* Al2Si3O8(OH)2·H2O (P1, triclinic): r2SCAN+D4, Reuss's bound at 300 K bulk modulus (Reuss bound) at 300 K calculated with r²SCAN 21 GPa
* Cs2ReCl6 (Fm-3m, cubic): r2SCAN+rVV10, Reuss's bound at 300 K bulk modulus (Reuss bound) at 300 K calculated with r²SCAN 13 GPa
* orthorhombic LuAlO3: r2SCAN, Reuss's bound at 300 K bulk modulus (Reuss bound) at 300 K calculated with r²SCAN 212.5 GPa
* Rb2SiF6 (Fm-3m, cubic): r2SCAN+rVV10, Reuss's bound at 300 K bulk modulus (Reuss bound) at 300 K calculated with r²SCAN 20.4 GPa
* Ba3Lu4O9 (R3, rhombohedral): r2SCAN, Reuss's bound at 300 K bulk modulus (Reuss bound) at 300 K calculated with r²SCAN 115.2 GPa
* rutile-type MgH2: r2SCAN, Reuss's bound at 300 K bulk modulus (Reuss bound) at 300 K calculated with r²SCAN 46 GPa [observed: bulk modulus = 45 GPa (TiO2 type)]
* Cs2GeF6 (Fm-3m, cubic): r2SCAN+rVV10, Reuss's bound at 300 K bulk modulus (Reuss bound) at 300 K calculated with r²SCAN 17 GPa
* ferruccite (NaBF4) (Cmcm, orthorhombic): r2SCAN, Reuss's bound at 300 K bulk modulus (Reuss bound) at 300 K calculated with r²SCAN 22 GPa
* CaLaAu2Ge2 (P-3m1, trigonal): r2SCAN, Reuss's bound at 300 K bulk modulus (Reuss bound) at 300 K calculated with r²SCAN 62 GPa
* Mn2O2(SeO4) (C2, monoclinic): r2SCAN, Reuss's bound at 300 K bulk modulus (Reuss bound) at 300 K calculated with r²SCAN 49.2 GPa